DFT results

Compound & Symmetry & System & Functional & Remark & Result & experiment \\
\hline
EuGd2Te4 & P2/m & - & r²SCAN & - & volume 36.6 Å³/atom & - \\
orthorhombic Pd$_5$In$_3$ & Pbam & - & r2SCAN, from the optical spectrum & - & plasma energy of the free electrons 4.21 eV & - \\
tetragonal CoIn$_8$ & P4/nbm & - & r²SCAN & the magnetic order is undecided & net moment 0.11 μB/atom & - \\
Cd4GeSe6 & Cc & - & r2SCAN's bands fitted to HSE06's (with spin-orbit coupling) & - & band gap of the bands used, in HSE06 with spin-orbit coupling 1.59 eV & - \\
monoclinic HgMoO$_4$ (mercuric molybdate) & C2/c & - & HSE & - & calculated band gap 3.44 eV & - \\
trigonal CuGeAsS & P3m1 & - & r2SCAN+rVV10 & - & density 5.09 g/cm³; cohesive energy 3.83 eV/atom; states at Fermi level 0.029 per eV per atom & - \\
orthorhombic CaCd$_2$O$_3$ & Cmcm & (001) face & r²SCAN & - & surface energy 0.64 J/m2 & - \\
LiSr4In3 & R-3m & - & r2SCAN+rVV10 & - & bulk modulus 27 GPa & - \\
monoclinic Cu$_2$Al$_2$TeS$_3$ & C2 & - & r²SCAN & - & lattice thermal conductivity in its best direction at 300 K by the Boltzmann equation in r2SCAN 6.33 W/(m K) & - \\
tetragonal Sr$_2$ZrPt$_7$Ge$_3$ & I$\bar{4}$m2 & - & the bands' velocities (r2SCAN, with PBEsol's spin-orbit correction) & - & plasma energy in r2SCAN, with any correction for spin-orbit coupling 2.74 eV & - \\
Nb3B2 & P-3m1 & - & G₀W₀@r2SCAN & - & lifetime of electrons at 2 eV by G0W0 6.6 fs; inelastic mean free path of electrons at 2 eV by G0W0 3.8 nm; inelastic mean free path of electrons at 5 eV by G0W0 0.7 nm; lifetime of holes at 2 eV by G0W0 7.8 fs; inelastic mean free path of holes at 2 eV by G0W0 1.8 nm & - \\
SmCuIn2 & Cmcm & (010) surface & r²SCAN & - & surface energy 0.87 J/m2 & - \\
cubic Sc$_2$CoIn & Fm$\bar{3}$m & - & r²SCAN & - & net moment 0.00 μB/atom & - \\
cubic ordered Mg$_{0.125}$Zn$_{0.875}$Se & F$\bar{4}$3m & - & r²SCAN & - & energy of formation -0.92 eV/atom & - \\
Ba2LuSbO6 & Fm-3m & - & HSE & - & calculated band gap 5.35 eV & - \\
orthorhombic GaPO$_4$ (gallium orthophosphate) & C222$_1$ & - & B3LYP & - & net moment 0.00 μB/atom & - \\
monoclinic Ta$_5$W & C2/m & (100) face & r2SCAN+rVV10 & - & work function 3.96 eV & - \\
sillenite Bi$_{12}$AlO$_{20}$ & - & - & r2SCAN+rVV10 & - & net moment 0.00 μB/atom & - \\
orthorhombic Sr$_3$Ir & Cmcm & - & rev-vdW-DF2 & - & net moment 0.00 μB/atom & - \\
trigonal K$_2$PdC$_2$ & P$\bar{3}$m1 & - & r²SCAN & - & mean electron mass 0.43 m_e & - \\
SnTe & Pnma & - & r2SCAN+rVV10 & - & density 6.35 g/cm³; energy above competing phases 13 meV/atom; cohesive energy 3.26 eV/atom & SnTe (Fm-3m): cohesive energy = 2.94 eV per atom (heats of formation); SnTe (cubic, Fm-3m): density = 6.451 g/cm³ (single crystal, 250 K) \\
tetragonal RbInTe$_2$ & I4/mcm & - & an independent-particle absorption spectrum (r2SCAN, shifted to HSE06's gap) & - & calculated height of the onset of absorption above the band gap 0.84 eV; birefringence at 589 nm 0.358; refractive index at 589 nm 2.89 & - \\
rhombohedral V$_3$Mo$_3$Si$_2$ & R32 & (11$\bar{2}$0) face & r²SCAN & - & surface energy 3.05 J/m2 & - \\
La3ZnO & Imma & - & linear response in r2SCAN & - & electron-phonon coupling λ 0.75 & - \\
hexagonal LaNi$_3$Ge$_2$ & P6$_3$/mmc & - & r²SCAN & - & volume 16.2 Å³/atom & - \\
orthorhombic TaTe$_5$ & Cmcm & - & rev-vdW-DF2 & - & calculated band gap 0.00 eV & - \\
orthorhombic MnFeO$_3$ & Ibca & - & r2SCAN+U & - & bulk modulus 185 GPa & - \\
In2MoO6 & P42/mnm & - & Boltzmann equation in the hybrid HSE06 & - & share of the lattice thermal conductivity that is tunnelling between modes at 300 K by the Boltzmann equation in HSE06 11.84 %; ratio of the best direction's lattice thermal conductivity to the worst's at 300 K by the Boltzmann equation in HSE06 1.07; lattice thermal conductivity in HSE06 at 300 K in the worst direction 5.57 W/(m K); mean width of the phonons, as a share of their frequency, at 300 K by the Boltzmann equation in HSE06 4.59 %; mean lattice thermal conductivity at 300 K by the Boltzmann equation in HSE06 5.84 W/(m K) & - \\
tetragonal FePd$_{15}$Cu$_4$ & P4/mmm & - & r²SCAN & - & density 11.15 g/cm³; energy above competing phases 16 meV/atom; cohesive energy 4.17 eV/atom; states at Fermi level 0.97 per eV per atom & - \\
orthorhombic LaCu$_3$ & Pnma & - & r2SCAN, with independent particles & - & film's extinction coefficient k at 365 nm 2.61; film's refractive index n at 365 nm 2.10 & - \\
CaCu3Mn2Ru2O12 & Pn-3 & - & r²SCAN & - & density 6.22 g/cm³; energy above competing phases 14 meV/atom; cohesive energy 4.89 eV/atom; states at Fermi level 0.22 per eV per atom & - \\
monoclinic La$_6$Ga$_{11}$NbO$_{28}$ & C2 & - & r²SCAN & - & density 5.89 g/cm³; energy above competing phases 6 meV/atom; cohesive energy 5.79 eV/atom & La3Nb0.5Ga5.5O14 (alloy, langasite type, P321): density = 5.95 g/cm³ (single crystal, 298 K) \\